Computed values

crystal & system & theory & calculated largest energy gap near the Fermi level [eV] & calculated electronic gap between occupied and empty levels [eV] & expt. \\
\hline
6H-silicon carbide & neutral C vacancy (site 3 of 3), calculated in a cell of 48 atoms & PW91 & 0.632 & 0.075 & undoped SiC (6H, P63mc): band gap = 3.02 eV \\